Q: What does DFT (r2SCAN) give for ZrNiAl in No. 189 (structure optimized with r2SCAN)?
A: The ballistic conductance per unit area across the (0001) plane is 0.574 ×10¹⁵ S/m², the ballistic conductance per unit area across the (10-10) plane is 0.120 ×10¹⁵ S/m², the ballistic conductance per unit area across the (11-20) plane is 0.120 ×10¹⁵ S/m² and the ballistic conductance per unit area across the (10-11) plane is 0.499 ×10¹⁵ S/m².

Q: What does DFT (r2SCAN) give for C14 MoBe2 in P63/mmc (r2SCAN structure)?
A: The ballistic conductance per unit area across the (0001) plane is 0.589 ×10¹⁵ S/m², the ballistic conductance per unit area across the (10-10) plane is 0.433 ×10¹⁵ S/m², the ballistic conductance per unit area across the (11-20) plane is 0.441 ×10¹⁵ S/m² and the ballistic conductance per unit area across the (10-11) plane is 0.471 ×10¹⁵ S/m².

Q: What does LAK give for Lu5In3 in No. 193 (structure optimized with r2SCAN) (remark: a lower, magnetic state may exist)?
A: The ballistic conductance per unit area across the (0001) plane is 0.319 ×10¹⁵ S/m², the ballistic conductance per unit area across the (10-10) plane is 0.277 ×10¹⁵ S/m², the ballistic conductance per unit area across the (11-20) plane is 0.288 ×10¹⁵ S/m² and the ballistic conductance per unit area across the (10-11) plane is 0.319 ×10¹⁵ S/m².

Task: estimate the r²SCAN + SOC result for Au2Al in Pnma (r2SCAN structure, axes b < a < c).
Answer: ballistic conductance per unit area across the (111) plane 0.536 ×10¹⁵ S/m²

Q: What does hybrid DFT (HSE06) give for La2Zn17 in R-3m (r2SCAN structure)?
A: The ballistic conductance per unit area across the (0001) plane is 0.355 ×10¹⁵ S/m², the ballistic conductance per unit area across the (10-10) plane is 0.341 ×10¹⁵ S/m², the ballistic conductance per unit area across the (11-20) plane is 0.335 ×10¹⁵ S/m² and the ballistic conductance per unit area across the (10-11) plane is 0.344 ×10¹⁵ S/m².

Task: estimate the hybrid DFT (HSE06) result for CsCl-type PdAl (structure optimized with r2SCAN).
Answer: ballistic conductance per unit area across the (001) plane 0.906 ×10¹⁵ S/m², ballistic conductance per unit area across the (110) plane 0.921 ×10¹⁵ S/m² and ballistic conductance per unit area across the (111) plane 0.956 ×10¹⁵ S/m²

Task: estimate the LAK result for La4C2Br5 in No. 71 (r2SCAN-relaxed structure, a < b < c) (remark: without dispersion, so weakly bound layers or chains may lie too far apart).
Answer: ballistic conductance per unit area across the (001) plane 0.0121 ×10¹⁵ S/m², ballistic conductance per unit area across the (100) plane 0.195 ×10¹⁵ S/m², ballistic conductance per unit area across the (010) plane 0.0527 ×10¹⁵ S/m², ballistic conductance per unit area across the (110) plane 0.176 ×10¹⁵ S/m², ballistic conductance per unit area across the (101) plane 0.191 ×10¹⁵ S/m² and ballistic conductance per unit area across the (011) plane 0.0482 ×10¹⁵ S/m²

Task: estimate the r²SCAN + SOC result for L12 TaRh3 (remark: not checked against measurements).
Answer: ballistic conductance per unit area across the (001) plane 0.756 ×10¹⁵ S/m², ballistic conductance per unit area across the (110) plane 0.727 ×10¹⁵ S/m², ballistic conductance per unit area across the (111) plane 0.741 ×10¹⁵ S/m² and ballistic conductance per area, mean over all planes 0.741 ×10¹⁵ S/m²

Task: estimate the LAK result for V2P in Pnma (r2SCAN structure, axes b < a < c).
Answer: ballistic conductance per unit area across the (111) plane 0.594 ×10¹⁵ S/m²

Q: What does hybrid DFT (HSE06) give for Li5Tl2 in No. 166 (structure optimized with r2SCAN)?
A: The ballistic conductance per unit area across the (0001) plane is 0.584 ×10¹⁵ S/m², the ballistic conductance per unit area across the (10-10) plane is 0.592 ×10¹⁵ S/m², the ballistic conductance per unit area across the (11-20) plane is 0.578 ×10¹⁵ S/m² and the ballistic conductance per unit area across the (10-11) plane is 0.595 ×10¹⁵ S/m².

Q: What does DFT (PBEsol) give for Li5Ni3N3 in P-62m (remark: not checked against measurements)?
A: The ballistic conductance per unit area across the (0001) plane is 1.29 ×10¹⁵ S/m², the ballistic conductance per unit area across the (10-10) plane is 0.121 ×10¹⁵ S/m², the ballistic conductance per unit area across the (11-20) plane is 0.127 ×10¹⁵ S/m², the ballistic conductance per unit area across the (10-11) plane is 1.10 ×10¹⁵ S/m² and the ballistic conductance per area, mean over all planes is 0.660 ×10¹⁵ S/m².

Task: estimate the r²SCAN + SOC result for PtPb2 in No. 140 (structure optimized with r2SCAN).
Answer: ballistic conductance per unit area across the (001) plane 0.408 ×10¹⁵ S/m², ballistic conductance per unit area across the (100) plane 0.523 ×10¹⁵ S/m², ballistic conductance per unit area across the (110) plane 0.515 ×10¹⁵ S/m², ballistic conductance per unit area across the (101) plane 0.455 ×10¹⁵ S/m² and ballistic conductance per unit area across the (111) plane 0.473 ×10¹⁵ S/m²

Q: What does TASK give for LiIr in No. 187 (remark: not checked against measurements)?
A: The ballistic conductance per unit area across the (0001) plane is 0.0641 ×10¹⁵ S/m², the ballistic conductance per unit area across the (10-10) plane is 1.15 ×10¹⁵ S/m², the ballistic conductance per unit area across the (11-20) plane is 1.21 ×10¹⁵ S/m², the ballistic conductance per unit area across the (10-11) plane is 1.02 ×10¹⁵ S/m² and the ballistic conductance per area, mean over all planes is 0.935 ×10¹⁵ S/m².

Q: What does DFT (r2SCAN) give for MgGa2 in No. 194 (structure optimized with r2SCAN)?
A: The ballistic conductance per unit area across the (0001) plane is 0.357 ×10¹⁵ S/m², the ballistic conductance per unit area across the (10-10) plane is 0.452 ×10¹⁵ S/m², the ballistic conductance per unit area across the (11-20) plane is 0.466 ×10¹⁵ S/m² and the ballistic conductance per unit area across the (10-11) plane is 0.444 ×10¹⁵ S/m².

Q: What does DFT (r2SCAN) give for LuAlB4 in Cmmm (r2SCAN structure, axes c < a < b)?
A: The ballistic conductance per unit area across the (111) plane is 0.442 ×10¹⁵ S/m².

Task: estimate the hybrid DFT (HSE06) result for La5Ru3Al2 in No. 199 (structure optimized with r2SCAN).
Answer: ballistic conductance per unit area across the (001) plane 0.223 ×10¹⁵ S/m², ballistic conductance per unit area across the (110) plane 0.222 ×10¹⁵ S/m² and ballistic conductance per unit area across the (111) plane 0.222 ×10¹⁵ S/m²

Task: estimate the LAK result for Th3P4-type La3Te4 (structure optimized with r2SCAN) (remark: without dispersion, so weakly bound layers or chains may lie too far apart).
Answer: ballistic conductance per unit area across the (001) plane 0.250 ×10¹⁵ S/m², ballistic conductance per unit area across the (110) plane 0.253 ×10¹⁵ S/m² and ballistic conductance per unit area across the (111) plane 0.264 ×10¹⁵ S/m²

Q: What does DFT (PBEsol) give for orthorhombic Ta2NiSe5 (r2SCAN-relaxed structure, a < b < c) (remark: without dispersion, so weakly bound layers or chains may lie too far apart)?
A: The ballistic conductance per unit area across the (111) plane is 0.131 ×10¹⁵ S/m².

Q: What does DFT (PBEsol) give for Heusler YPd2Sn (structure optimized with r2SCAN) (remark: the lattice has imaginary phonons at 295 K in one or more functionals)?
A: The ballistic conductance per unit area across the (001) plane is 0.512 ×10¹⁵ S/m², the ballistic conductance per unit area across the (110) plane is 0.533 ×10¹⁵ S/m² and the ballistic conductance per unit area across the (111) plane is 0.545 ×10¹⁵ S/m².

Q: What does DFT (r2SCAN) give for LaPdSb in No. 194 (structure optimized with r2SCAN) (remark: without dispersion, so weakly bound layers or chains may lie too far apart; its Fermi surface is small, so slight doping could change this greatly)?
A: The ballistic conductance per unit area across the (0001) plane is 0.0295 ×10¹⁵ S/m², the ballistic conductance per unit area across the (10-10) plane is 0.0577 ×10¹⁵ S/m², the ballistic conductance per unit area across the (11-20) plane is 0.0578 ×10¹⁵ S/m² and the ballistic conductance per unit area across the (10-11) plane is 0.0539 ×10¹⁵ S/m².

Q: What does hybrid DFT (HSE06) give for Zr2Ni2In in No. 127 (structure optimized with r2SCAN)?
A: The ballistic conductance per unit area across the (001) plane is 0.728 ×10¹⁵ S/m², the ballistic conductance per unit area across the (100) plane is 0.307 ×10¹⁵ S/m², the ballistic conductance per unit area across the (110) plane is 0.289 ×10¹⁵ S/m², the ballistic conductance per unit area across the (101) plane is 0.673 ×10¹⁵ S/m² and the ballistic conductance per unit area across the (111) plane is 0.633 ×10¹⁵ S/m².

Task: estimate the r²SCAN + SOC result for ScRuSi in Pnma (r2SCAN structure, axes b < a < c).
Answer: ballistic conductance per unit area across the (111) plane 0.594 ×10¹⁵ S/m²

Q: What does r²SCAN + SOC give for YNiSn in No. 62 (relaxed using the r2SCAN functional, b the shortest axis and c the longest)?
A: The ballistic conductance per unit area across the (111) plane is 0.470 ×10¹⁵ S/m².

Q: What does LAK give for BaAl2 in No. 227 (structure optimized with r2SCAN)?
A: The ballistic conductance per unit area across the (001) plane is 0.492 ×10¹⁵ S/m², the ballistic conductance per unit area across the (110) plane is 0.501 ×10¹⁵ S/m² and the ballistic conductance per unit area across the (111) plane is 0.501 ×10¹⁵ S/m².